PBEsol ΔSCF on r²SCAN geometries run on TaN(001)/a-HfO₂/TaN(001) MIM structure, Hf atom (bonded to 5 O at 2.02 to 2.81 Å and 1 N at 2.15 Å; 2.3 Å into the amorphous HfO2 from the electrode's outer plane) in a stack (remark: atoms' shifts narrowly missed their lab check; one small model of the interface; a final state screened by an electron from the metal, up to 1 eV under the poorly screened one; the oxide's binding energies are probably too high) finished: Hf 4f binding energy relative to gas-phase HfF₄ (solid referenced to the Fermi level, gas to the vacuum level) = -8.97 eV
r²SCAN ΔSCF run on a-HfO₂/a-SiO₂ between TiN(001) electrodes with 1.7 extra O atoms per nm², Hf atom (bonded to 6 O at 2.01 to 2.44 Å and 1 N at 2.33 Å; 2.5 Å into the amorphous HfO2 from the electrode's outer plane) in a stack (remark: atoms' shifts narrowly missed their lab check; one small model of the interface; a final state screened by an electron from the metal, up to 1 eV under the poorly screened one; the oxide's binding energies are probably too high) finished: Hf 4f binding energy relative to gas-phase HfF₄ (solid referenced to the Fermi level, gas to the vacuum level) = -8.21 eV
LAK ΔSCF on r²SCAN geometries run on orthorhombic Hf0.5Zr0.5O2 between TiN(111) electrodes with 5.6 more O per nm², Hf atom (bonded to 5 O at 2.05 to 2.15 Å and 1 F at 2.17 Å; bonded to the added F; 3.0 Å into the orthorhombic Hf0.5Zr0.5O2 from the electrode's outer plane that the polarization points towards) at F on O's site (2.0 Å into the orthorhombic Hf0.5Zr0.5O2 from the electrode's outer plane that the polarization points towards) in a stack (remark: atoms' shifts narrowly missed their lab check; one small model of the interface; the oxide has a head-to-head domain wall; a final state screened by an electron from the metal, up to 1 eV under the poorly screened one; the oxide's binding energies are probably too high) finished: Hf 4f binding energy relative to gas-phase HfF₄ (solid referenced to the Fermi level, gas to the vacuum level) = -8.67 eV
LAK ΔSCF on r²SCAN geometries run on monoclinic HfO₂(010) film with Mo(110) top and bottom electrodes and 5.6 × 10¹⁴ cm⁻² of extra oxygen, Hf atom (bonded to 6 O at 2.04 to 2.31 Å; 2.7 Å into the monoclinic HfO2(010) from the electrode's outer plane) in a stack (remark: atoms' shifts narrowly missed their lab check; one small model of the interface; a final state screened by an electron from the metal, up to 1 eV under the poorly screened one; the oxide's binding energies are probably too high) finished: Hf 4f binding energy relative to gas-phase HfF₄ (solid referenced to the Fermi level, gas to the vacuum level) = -8.96 eV
HSE06 ΔSCF on HSE06+D3(BJ) geometries run on amorphous HfO2 on monolayer WSe2, mean line of the regular Hf atoms inside the amorphous HfO2 in a stack (remark: one small model of the interface) finished: difference of the Hf 4f binding energy from that of gaseous HfF4 (the solid's counted from the valence band maximum of monolayer WSe2, and the gas's from the vacuum level) = -9.31 eV
r²SCAN ΔSCF run on amorphous HfO2 between TiN(001) electrodes with 5.2 more O per nm², Hf atom (bonded to 7 O at 2.02 to 2.54 Å; 3.4 Å into the amorphous HfO2 from the electrode's outer plane) in a stack (remark: atoms' shifts narrowly missed their lab check; one small model of the interface; the stack has a lower, rebuilt form; the oxide's binding energies are probably too high) finished: Hf 4f binding energy relative to gas-phase HfF₄ (solid referenced to the Fermi level, gas to the vacuum level) = -8.72 eV
LAK ΔSCF on r²SCAN geometries run on (001)-oriented monoclinic HfO₂ between (001)-oriented TaC electrodes, Hf atom (bonded to 4 O at 1.88 to 2.28 Å and 1 Ta at 3.08 Å; 3.0 Å into the monoclinic HfO2(001) from the electrode's outer plane) in a stack (remark: atoms' shifts narrowly missed their lab check; one small model of the interface; a final state screened by an electron from the metal, up to 1 eV under the poorly screened one; the oxide's binding energies are probably too high) finished: Hf 4f binding energy relative to gas-phase HfF₄ (solid referenced to the Fermi level, gas to the vacuum level) = -9.13 eV
HSE06 ΔSCF run on HfO₂/In-terminated InP(001), mean line of the regular Hf atoms inside the amorphous HfO2 in a stack (remark: one small model of the interface) finished: offset of the InP-VBM-referenced Hf 4f binding energy from the vacuum-referenced value for HfF₄ vapor = -9.93 eV
HSE06 ΔSCF on HSE06+D3(BJ) geometries run on a-HfO₂-coated WS₂ monolayer, mean line of the regular Hf atoms inside the amorphous HfO2 in a stack (remark: one small model of the interface) finished: difference of the Hf 4f binding energy from that of gaseous HfF4 (the solid's counted from the valence band maximum of monolayer WS2, and the gas's from the vacuum level) = -10.35 eV
r²SCAN ΔSCF run on (001)-oriented monoclinic HfO₂ between (001)-oriented Ti₃AlC electrodes, Hf atom (bonded to 4 O at 1.98 to 2.29 Å, 1 Al at 2.91 Å and 1 Ti at 3.27 Å; 2.6 Å into the monoclinic HfO2(001) from the electrode's outer plane) in a stack (remark: atoms' shifts narrowly missed their lab check; one small model of the interface; the stack's own moments are left out; a final state screened by an electron from the metal, up to 1 eV under the poorly screened one; the oxide's binding energies are probably too high) finished: Hf 4f binding energy relative to gas-phase HfF₄ (solid referenced to the Fermi level, gas to the vacuum level) = -9.02 eV
HSE06 ΔSCF run on amorphous La₂O₃/amorphous HfO₂ heterostructure, mean line of the regular Hf atoms inside the amorphous HfO2 in a stack (remark: one small model of the interface) finished: offset of the Hf 4f binding energy, referenced to the amorphous La₂O₃ VBM, from the vacuum-referenced value for HfF₄ vapor = -10.93 eV
HSE06 ΔSCF run on HfO₂/GaN(0001), mean line of the regular Hf atoms inside the amorphous HfO2 in a stack (remark: one small model of the interface) finished: offset of the GaN-VBM-referenced Hf 4f binding energy from the vacuum-referenced value for HfF₄ vapor = -10.71 eV
r²SCAN ΔSCF run on W(001)/Hf₀.₅Zr₀.₅O₂ (orthorhombic)/W(001) + 6.0 O/nm², Hf atom (bonded to 6 O at 1.95 to 2.74 Å and 1 F at 2.23 Å; bonded to the added F; 3.2 Å into the orthorhombic Hf0.5Zr0.5O2 from the electrode's outer plane that the polarization points away from) at F on O's site (1.9 Å into the orthorhombic Hf0.5Zr0.5O2 from the electrode's outer plane that the polarization points away from) in a stack (remark: atoms' shifts narrowly missed their lab check; one small model of the interface; the stack has a lower, rebuilt form; the oxide's binding energies are probably too high) finished: Hf 4f binding energy relative to gas-phase HfF₄ (solid referenced to the Fermi level, gas to the vacuum level) = -8.58 eV
PBEsol ΔSCF on HSE06 geometries run on HfO₂/In-terminated InAs(001), mean line of the regular Hf atoms inside the amorphous HfO2 in a stack (remark: one small model of the interface) finished: offset of the InAs-VBM-referenced Hf 4f binding energy from the vacuum-referenced value for HfF₄ vapor = -8.99 eV
HSE06 ΔSCF run on amorphous HfO₂/amorphous Al₂O₃ heterostructure, mean line of the regular Hf atoms inside the amorphous HfO2 in a stack (remark: one small model of the interface) finished: offset of the Hf 4f binding energy, referenced to the amorphous HfO₂ VBM, from the vacuum-referenced value for HfF₄ vapor = -11.55 eV
r²SCAN ΔSCF run on monoclinic HfO₂(010) film with W(110) top and bottom electrodes and 5.6 × 10¹⁴ cm⁻² of extra oxygen, Hf atom (bonded to 5 O at 2.02 to 2.13 Å and 1 N at 2.13 Å; bonded to the added N; 2.9 Å into the monoclinic HfO2(010) from the electrode's outer plane) at N on O's site (1.7 Å into the monoclinic HfO2(010) from the electrode's outer plane) in a stack (remark: atoms' shifts narrowly missed their lab check; one small model of the interface; the oxide's binding energies are probably too high) finished: Hf 4f binding energy relative to gas-phase HfF₄ (solid referenced to the Fermi level, gas to the vacuum level) = -8.81 eV
HSE06 ΔSCF run on amorphous HfO₂/amorphous SiO₂ heterostructure, mean line of the regular Hf atoms inside the amorphous HfO2 in a stack (remark: one small model of the interface) finished: offset of the Hf 4f binding energy, referenced to the amorphous HfO₂ VBM, from the vacuum-referenced value for HfF₄ vapor = -11.50 eV
PBEsol ΔSCF on r²SCAN geometries run on monoclinic HfO2(010) between Pt(111) electrodes, Hf atom (bonded to 7 O at 2.05 to 2.22 Å; 5.3 Å into the monoclinic HfO2(010) from the electrode's outer plane) in a stack (remark: atoms' shifts narrowly missed their lab check; one small model of the interface; the oxide's binding energies are probably too high) finished: Hf 4f binding energy relative to gas-phase HfF₄ (solid referenced to the Fermi level, gas to the vacuum level) = -9.02 eV
HSE06 ΔSCF run on amorphous Hf0.5Zr0.5O2 on amorphous SiO2, mean line of the regular Hf atoms inside the amorphous Hf0.5Zr0.5O2 in a stack (remark: one small model of the interface) finished: offset of the Hf 4f binding energy, referenced to the amorphous Hf₀.₅Zr₀.₅O₂ VBM, from the vacuum-referenced value for HfF₄ vapor = -11.49 eV
HSE06 ΔSCF run on amorphous Al₂O₃/amorphous InGa₃Zn₂O₈ heterostructure, added Hf atom (bonded to 6 O at 1.97 to 2.82 Å; 1.7 Å into the amorphous InGa3Zn2O8 from the interface) at Hf on Ga's site with added H (charge +2; 2.5 Å into the amorphous InGa3Zn2O8 from the interface) in a stack (remark: atoms' shifts narrowly missed their lab check; one small model of the interface; includes a wider rearrangement of the stack) finished: offset of the Hf 4f binding energy, referenced to the amorphous InGa₃Zn₂O₈ VBM, from the vacuum-referenced value for HfF₄ vapor = -10.90 eV
r²SCAN ΔSCF run on pair of Ru(0001) electrodes separated by amorphous HfO₂, mean line of the regular Hf atoms 3 to 5.5 Å from the metal in the amorphous HfO2 in a stack (remark: one small model of the interface; the stack has a lower, rebuilt form; the oxide's binding energies are probably too high) finished: Hf 4f binding energy relative to gas-phase HfF₄ (solid referenced to the Fermi level, gas to the vacuum level) = -8.84 eV